HfSeS/GaGeTe bilayer by HSE06 with r2SCAN's spin-orbit shift → calculated bandgap of GaGeTe 1.58 eV, calculated bandgap of HfSeS 1.41 eV
Bi2Te3 on SnSe2 by HSE06 with r2SCAN's spin-orbit shift → calculated bandgap of SnSe2 1.45 eV
LaOCl/MoSi2N4 bilayer by HSE06 with r2SCAN's spin-orbit shift → calculated bandgap of MoSi2N4 2.40 eV, calculated bandgap of LaOCl 5.90 eV
AlOCl on SiH by HSE06 with r2SCAN's spin-orbit shift → calculated bandgap of SiH 2.91 eV, calculated bandgap of AlOCl 7.51 eV
MoSTe on HfSeS by HSE06 with r2SCAN's spin-orbit shift (remark: unreliable, as it has next to no gap) → calculated bandgap of HfSeS 1.41 eV, calculated bandgap of MoSTe 1.49 eV
WSe2/HfNCl bilayer by HSE06 with r2SCAN's spin-orbit shift → calculated bandgap of HfNCl 3.37 eV, calculated bandgap of WSe2 1.72 eV
In2Se3-tet/SnS bilayer by HSE06 with r2SCAN's spin-orbit shift → calculated bandgap of SnS 2.13 eV, calculated bandgap of In2Se3-tet 1.50 eV
YOI/WS2 bilayer by HSE06 with r2SCAN's spin-orbit shift → calculated bandgap of WS2 2.04 eV, calculated bandgap of YOI 4.44 eV
AlOCl on PdSe2 by HSE06 with r2SCAN's spin-orbit shift → calculated bandgap of PdSe2 2.25 eV, calculated bandgap of AlOCl 7.51 eV
PtSeTe on WSeTe by HSE06 with r2SCAN's spin-orbit shift → calculated bandgap of WSeTe 1.49 eV, calculated bandgap of PtSeTe 1.13 eV
SnS2/In2Se3-oct bilayer by HSE06 with r2SCAN's spin-orbit shift → calculated bandgap of In2Se3-oct 1.50 eV, calculated bandgap of SnS2 2.46 eV
MoSTe/BiITe bilayer by HSE06 with r2SCAN's spin-orbit shift → calculated bandgap of BiITe 1.17 eV, calculated bandgap of MoSTe 1.49 eV